## the gas-phase dissociation IrCl2 → IrCl + Cl
B2GP-PLYP-D3(BJ)//ωB97X-D3(BJ) results
remark: not checked against measurements
D_0: 3.90 eV

## gas-phase dissociation SiMe3(vinyl) → SiMe3 + C2H3
ωB97M-V//ωB97X-D3(BJ) results
remark: not checked against measurements
D_0: 4.36 eV

## gas-phase dissociation GeMe3(iPr) → GeMe3 + iPr
B2GP-PLYP-D3(BJ)//ωB97X-D3(BJ) results
remark: not checked against measurements
D_0: 3.14 eV

## SnH(CF$_3$) + H channel of gas-phase SnH$_2$(CF$_3$) dissociation
ωB97M-V//ωB97X-D3(BJ) results
remark: not checked against measurements
D_0: 1.90 eV

## gas-phase dissociation BCl2(OEt) → BCl2 + OEt
B2GP-PLYP-D3(BJ)//ωB97X-D3(BJ) results
remark: not checked against measurements; a structure keeps a stray imaginary mode
D_0: 5.81 eV

## gas-phase dissociation SiH(NMe2) → Si(NMe2) + H
PBE0-D3(BJ)//ωB97X-D3(BJ) results
remark: not checked against measurements
D_0: 3.05 eV

## gas-phase dissociation ZnCpMe → ZnCp + CH3
B2GP-PLYP-D3(BJ)//ωB97X-D3(BJ) results
remark: not checked against measurements
D_0: 2.97 eV

## gas-phase dissociation Si(nPr)Cl2 → SiCl2 + nPr
CCSD(T)//ωB97X-D3(BJ) results
remark: not checked against measurements
D_0: 1.91 eV

## the gas-phase dissociation Ge(GeH3)Cl3 → Ge(GeH3)Cl2 + Cl
r2SCAN-D4//ωB97X-D3(BJ) results
remark: not checked against measurements
D_0: 3.78 eV

## gas-phase dissociation MeOCH2CH2OMe → CH3OCH2CH2 + OCH3, parent molecule: 1,2-dimethoxyethane
ωB97M-V//ωB97X-D3(BJ) results
remark: not checked against measurements
D_0: 3.53 eV

## gas-phase dissociation Pt(allyl)2 → Pt(allyl) + allyl
B2GP-PLYP-D3(BJ)//ωB97X-D3(BJ) results
remark: not checked against measurements
D_0: 4.18 eV

## reaction C$_2$N$_2$(g) → 2 CN(g), parent molecule: cyanogen
CCSD(T)//ωB97X-D3(BJ) results
remark: not checked against measurements
D_0: 5.84 eV